Computed values

According to BEEF-vdW, Si8Se3S (Cm) has a volume of 24.1 Å³ per atom.